Computed values

NbSnPtTe6 (space group R3) by r2SCAN+rVV10 => ΔEf -0.30 eV per atom